The (001) surface of VPd (P4/nmm, No. 129) (slab thickness = 5.9 Å) was studied in r²SCAN, where its mean distance to the nearest neighbour equals 2.590 Å, its distance between the film's outermost nuclei equals 4.340 Å and its shortest distance between two atoms equals 2.590 Å.

Within r²SCAN, the (110) surface of NiAl4 (I4/mmm, No. 139) (slab thickness = 7.8 Å) is found to have a mean distance to the nearest neighbour of 2.570 Å, a distance between the film's outermost nuclei of 6.115 Å and a shortest distance between two atoms of 2.369 Å.

The (100) surface of Al4PAs2Sb (I-42m, No. 121) (slab thickness = 5.7 Å) was studied in HSE06, where its mean distance to the nearest neighbour equals 2.490 Å, its distance between the film's outermost nuclei equals 3.876 Å and its shortest distance between two atoms equals 2.425 Å.

The (11-20) surface of HgZn4Se2Te3 (R3m, No. 160) (slab thickness = 6.3 Å) was studied in HSE06, where its mean distance to the nearest neighbour equals 2.546 Å, its distance between the film's outermost nuclei equals 5.150 Å and its shortest distance between two atoms equals 2.408 Å.

Within r²SCAN, the (010) surface of Au3InAl (P2_1/m, No. 11) (slab thickness = 8.5 Å) is found to have a mean distance to the nearest neighbour of 2.664 Å, a distance between the film's outermost nuclei of 7.045 Å and a shortest distance between two atoms of 2.597 Å.

Within HSE06+D3, a freestanding sheet of InRhF6 (C2/m, No. 12) (2-layer) is found to have a mean distance to the nearest neighbour of 1.987 Å, a height between the outermost atoms of 6.861 Å and a mean spacing of the layers of 4.327 Å.

The (001) surface of AuCu3In (Imma, No. 74) (slab thickness = 19.1 Å) was studied in r²SCAN, where its mean distance to the nearest neighbour equals 2.548 Å, its distance between the film's outermost nuclei equals 17.48 Å and its shortest distance between two atoms equals 2.430 Å.

Within PBEsol, the (0001) surface of Co (P6/mmm) (8.8 Å film) is found to have a mean distance to the nearest neighbour of 2.304 Å, a distance between the film's outermost nuclei of 7.038 Å and a shortest distance between two atoms of 2.250 Å.

Within HSE06, the (010) surface of CdSnO3 (P2_1/m, No. 11) (slab thickness = 6.5 Å) is found to have a mean distance to the nearest neighbour of 1.982 Å, a distance between the film's outermost nuclei of 5.368 Å and a shortest distance between two atoms of 1.921 Å.

Within HSE06, the (010) surface of Tl2ZrSe3 (P21/m) (4.0 Å film) is found to have a mean distance to the nearest neighbour of 2.703 Å, a distance between the film's outermost nuclei of 2.963 Å and a shortest distance between two atoms of 2.490 Å.

The (110) surface of AgAuPdSn (F-43m, No. 216) (slab thickness = 9.2 Å) was studied in r²SCAN, where its mean distance to the nearest neighbour equals 2.780 Å, its distance between the film's outermost nuclei equals 7.619 Å and its shortest distance between two atoms equals 2.717 Å.

Within r²SCAN, the (101) surface of RhSn2 (I4/mcm, No. 140) (slab thickness = 4.2 Å) is found to have a mean distance to the nearest neighbour of 2.684 Å, a distance between the film's outermost nuclei of 2.787 Å and a shortest distance between two atoms of 2.677 Å.